Calculated properties

We ran r2SCAN meta-GGA on Zr₂GeN₄ [P4₂/nmc, #137] and found that its mean atomic volume is 12 Å³/atom.

When In₂WO₃ [Pmmm, #47] is calculated with r2SCAN meta-GGA, the mean atomic volume is 17 Å³/atom.